compound & space group & theory & result \\
\hline
C₂₀H₃₆Cl₂CuN₁₂O₈ & P-1, #2 & r2SCAN+rVV10 & mean Bader basin volume (Cu) 10.8 Å³; mean Bader basin volume (C) 8.6 Å³; mean Bader basin volume (O) 17.0 Å³; mean Bader basin volume (N) 13.1 Å³; mean Bader basin volume (H) 5.6 Å³; mean Bader basin volume (Cl) 5.5 Å³ \\
Sc₅In₂Sb & I4/mcm, #140 & r2SCAN & mean Bader basin volume (Sc) 14.8 Å³; mean Bader basin volume (In) 34.8 Å³; mean Bader basin volume (Sb) 40.8 Å³ \\
K₂ZrTe₃O₁₂ & R-3m, #166 & r2SCAN & mean Bader basin volume (K) 23.8 Å³; mean Bader basin volume (Zr) 9.9 Å³; mean Bader basin volume (Te) 8.3 Å³; mean Bader basin volume (O) 15.6 Å³ \\
FrAm₂Ta₃O₁₀ & P4/mmm, #123 & r2SCAN & mean Bader basin volume (Fr) 37.7 Å³; mean Bader basin volume (Am) 18.8 Å³; mean Bader basin volume (Ta) 9.4 Å³; mean Bader basin volume (O) 13.9 Å³ \\
La₂AgScSe₅ & Cmc2₁, #36 & r2SCAN+rVV10 & mean Bader basin volume (Ag) 19.9 Å³; mean Bader basin volume (La) 21.7 Å³; mean Bader basin volume (Sc) 11.1 Å³; mean Bader basin volume (Se) 29.4 Å³ \\
BiMgVO₅ & P2₁/c, #14 & r2SCAN & mean Bader basin volume (Bi) 20.1 Å³; mean Bader basin volume (Mg) 4.8 Å³; mean Bader basin volume (V) 7.5 Å³; mean Bader basin volume (O) 15.8 Å³ \\
Lu7YO12 & I212121 & r2SCAN & mean Bader basin volume (Lu) 12.3 Å³; mean Bader basin volume (Y) 12.7 Å³; mean Bader basin volume (O) 15.1 Å³ \\
HgP2 & Pna21 & r2SCAN & mean Bader basin volume (Hg) 26.8 Å³; mean Bader basin volume (P) 21.2 Å³ \\